Simulation summary

| compound | system | method | remark | E_form for widely separated, fully ionized defects [eV] |
|---|---|---|---|---|
| rock salt KH | Schottky vacancy pair | CCSD(T) embedded in RPA+ | The program warned of cutoff_below_recommended; not checked against measurements | 2.02 |